Calculated properties

a pair of neutral Na and Cs atoms in vacuum (lowest electronic state found, relative to the separate atoms) was studied in scalar-relativistic CCSD(T) (remark: not checked against measurements), where its energy relative to the separated atoms at R = 2 Å equals 4.149 eV, its energy relative to the separated atoms at R = 2.2 Å equals 2.198 eV, its energy relative to the separated atoms at R = 2.4 Å equals 1.131 eV, its energy relative to the separated atoms at R = 2.6 Å equals 0.497 eV, its energy relative to the separated atoms at R = 2.8 Å equals 0.087 eV and its energy relative to the separated atoms at R = 3 Å equals -0.192 eV.